Computed values

Zr2Co [I4/mcm, No. 140] by r2SCAN => magnetic moment 0.00 μB per atom
ZnBe4SeS4 [Imm2, No. 44] by HSE06 => magnetic moment 0.00 μB per atom